First-principles data

| compound | space group | theory | RI at 589 nm (polarization ⊥ c) | refractive index for 589 nm light polarised parallel to the c-axis |
|---|---|---|---|---|
| KInNbCl6 | P-31c | r2SCAN+rVV10 shifted to the HSE06 gap | 1.89 | 1.86 |